At the DFT (PBE) level, Zn6SeSTe4 (space group C222) shows an E_f of -0.53 eV/atom.
According to PET-OMAD-S (machine-learned potential), a sheet of In3GaTe2SeS has an E_f of -0.38 eV/atom.
According to MACE-MPA-0 (machine-learned potential), TiWSi4 (space group F222) has an E_f of -0.45 eV/atom.
According to PW91, GaVC2 (space group P63mc) (remark: doubtful: it includes the strain energy of another functional's geometry) has an E_f of 0.33 eV/atom.
At the PET-OMAD-S+D3(BJ) (machine-learned potential) level, Bi2Sb4Te9 (space group C2/m) shows an E_f of -0.15 eV/atom.
According to PBEsol+D3(BJ), Mg3Cd3SeTe5 (space group Cm) (remark: doubtful: it includes the strain energy of another functional's geometry) has an E_f of -0.54 eV/atom.
At the DFT (PBE) level, a sheet of AuTlI4 (space group P21/c) (1 layer) (remark: doubtful: it includes the strain energy of another functional's geometry) shows an E_f of -0.37 eV/atom.
At the r²SCAN+D3(BJ) level, MgCd4STe4 (space group Cm) (remark: doubtful: it includes the strain energy of another functional's geometry) shows an E_f of -0.67 eV/atom.
At the AM05 level, tetragonal scheelite BiVO4 (space group I41/a) (remark: doubtful: it includes the strain energy of another functional's geometry) shows an E_f of -2.00 eV/atom.
At the rev-vdW-DF2 level, Pd2TeS3 (space group Pc) shows an E_f of -0.33 eV/atom.
At the PET-OMAD-S (machine-learned potential) level, ScTaPb4 (space group F222) shows an E_f of 0.14 eV/atom.
According to DFT (PBE), RuNiSnSi (space group Pmn21) has an E_f of -0.34 eV/atom.